Calculated properties

HSE06 run on Ni2AuAg [Fm-3m] (remark: doubtful) finished: formation energy per atom = 0.27 eV per atom
AM05 run on Co2Ni2GePb [P4mm] (remark: doubtful: it includes the strain energy of another functional's geometry) finished: formation energy per atom = 0.25 eV per atom
revTPSS run on TiCrRu5Ir [Amm2] (remark: doubtful: it includes the strain energy of another functional's geometry) finished: formation energy per atom = -0.12 eV per atom
MACE-MPA-0 (machine-learned potential) run on Rb₃SbTe₃ [R3m] finished: formation energy per atom = -0.78 eV per atom
SevenNet-0 (machine-learned potential) run on BaN₃Cl [P2₁/m] finished: formation energy per atom = -1.01 eV per atom
r2SCAN run on Ga₃AlN₂Sb₂ [Pmm2] finished: formation energy per atom = -0.07 eV per atom
PET-MAD-S 1.6 (machine-learned potential) run on AuP2 [P21/c] finished: formation energy per atom = -0.07 eV per atom
PBEsol run on TiAg2Sb [P4/mmm] finished: formation energy per atom = -0.14 eV per atom
mBEEF run on zirconium germanide Zr₂Ge [I4/mcm] finished: formation energy per atom = -0.79 eV per atom
PBEsol run on Lu3C2 [P-3m1] finished: formation energy per atom = -0.39 eV per atom
PBEsol run on Nb-Cr compound NbCr₃ [Immm] finished: formation energy per atom = 0.11 eV per atom
LDA run on beryllium mercury zinc selenide Be₂HgZnSe₄ [Cm] (remark: doubtful: it includes the strain energy of another functional's geometry) finished: formation energy per atom = -0.53 eV per atom
r2SCAN run on V-Ni compound VNi [P4/mmm] finished: formation energy per atom = -0.19 eV per atom
AM05 run on Ba2N2H [C2/c] finished: formation energy per atom = -0.76 eV per atom
LDA run on La-Y-Ni-In compound LaYNi₄In₂ [P6̄m2] finished: formation energy per atom = -0.41 eV per atom
HSE06 run on Mn₄ZnSSeTe₃ [Cm] (remark: not the ground state) finished: formation energy per atom = -0.80 eV per atom